Calculated properties

| compound | case | method | remark | result |
|---|---|---|---|---|
| orthorhombic Cu3Sn(100)/trigonal ZrS2(0001) interface | - | r2SCAN+rVV10 | this method failed a lab check: work of separation | work of separation 0.45 J/m² |
| trigonal InSiTe3(0001)/rhombohedral Bi2Se3(0001) interface | - | r2SCAN+rVV10 | - | work of separation 0.29 J/m²; shortest distance across 3.82 Å; interface dipole -0.11 eV |
| Ge(001)/NiGe(001) heterointerface with Bi atoms occupying Ge sites | 1.03×10¹⁴ cm⁻² | HSE06 | the Fermi level reaches a band edge; a coarse k-mesh; an idealized interface; the same calculation in r2SCAN failed its lab check | shift of the electron barrier (doped less clean) -0.04 eV |
| cubic HfO2(110) deposited on tetragonal Ga2AsP(100) [zincblende (110)] | - | r2SCAN+rVV10 with HSE06 band edges | - | valence offset (film less substrate) -2.80 eV; conduction offset (film less substrate) 0.88 eV |